[AFQMC] hexagonal LiAgC2 in P-6m2: cohesive energy of the solid = 4.564 eV atom⁻¹
[AFQMC] monoclinic ordered AsSeI0.5Br0.5 in Pm: cohesive energy of the solid = 2.558 eV atom⁻¹
[AFQMC] orthorhombic MgTe in Cmc21: cohesive energy of the solid = 3.058 eV atom⁻¹; vs observed: MgTe (phase not stated): cohesive energy = 132 kcal/mol (four-coordinate structure)
[AFQMC] tetragonal BeSe in P4/nmm: cohesive energy of the solid = 3.909 eV atom⁻¹; vs observed: BeSe (F-43m): cohesive energy = 725 kJ/mol (heats of formation)
[AFQMC] NaTlS3 in Cm: cohesive energy of the solid = 3.013 eV atom⁻¹
[AFQMC] perovskite KZnF3 in Pm-3m: cohesive energy of the solid = 3.806 eV atom⁻¹
[AFQMC] monoclinic SrBrI in C2/m: cohesive energy of the solid = 3.691 eV atom⁻¹
[AFQMC] wurtzite BeS: cohesive energy of the solid = 4.569 eV atom⁻¹; vs observed: BeS (F-43m): cohesive energy = 200 kcal/mol (four-coordinate structure)
[AFQMC] davemaoite (CaSiO3) in Pm-3m: cohesive energy of the solid = 6.094 eV atom⁻¹
[AFQMC] tetragonal BaMg2As2 in I4/mmm: cohesive energy of the solid = 3.277 eV atom⁻¹
[AFQMC] orthorhombic Al3PAs2 in Imm2: cohesive energy of the solid = 4.045 eV atom⁻¹
[AFQMC] tetragonal ordered Cd0.5Zn0.5SiP2 in I-4: cohesive energy of the solid = 3.573 eV atom⁻¹
[AFQMC] monoclinic SrO2 in C2/c: cohesive energy of the solid = 4.475 eV atom⁻¹
[AFQMC] orthorhombic CaMg2CdO4 in Cmmm: cohesive energy of the solid = 4.626 eV atom⁻¹
[AFQMC] RbKS5 in Cm: cohesive energy of the solid = 3.093 eV atom⁻¹